Calculated properties

[HSE06] diamond (C), W on a lattice site, charge +1, spin 1/2, about D2d symmetry, nucleus: C with 4 C at 1.50 to 1.56 Å, 2.61 Å from the atom with the most spin, mean of 8 alike: principal ¹³C hyperfine value (smallest in size) = 29.7 MHz, principal ¹³C hyperfine value (middle in size) = 29.8 MHz, principal ¹³C hyperfine value (largest in size) = 37.0 MHz, core-polarization part of the isotropic ¹³C hyperfine coupling = -1.47 MHz
[HSE06] 3C-SiC (space group F-43m), P on Si's site next to a vacancy of C, 3C polytype, charge +2, spin 1/2, about C3v symmetry, nucleus: C with 1 P at 1.82 Å and 3 Si at 1.91 Å, 1.82 Å from the atom with the most spin, mean of 3 alike: principal ¹³C hyperfine value (smallest in size) = 10.2 MHz, principal ¹³C hyperfine value (middle in size) = 10.4 MHz, principal ¹³C hyperfine value (largest in size) = 27.0 MHz, core-polarization part of the isotropic ¹³C hyperfine coupling = -5.34 MHz
[HSE06] h-BN (space group P63/mmc), C on B's site next to Mg on B's site, at the measured lattice, charge +1, spin 1/2, about C1 symmetry, nucleus: C with 3 N at 1.31 to 1.40 Å, part of the defect, 4.02 Å from the atom with the most spin: principal ¹³C hyperfine value (smallest in size) = 0.03 MHz, principal ¹³C hyperfine value (middle in size) = 0.89 MHz, principal ¹³C hyperfine value (largest in size) = -0.97 MHz, core-polarization part of the isotropic ¹³C hyperfine coupling = 0.05 MHz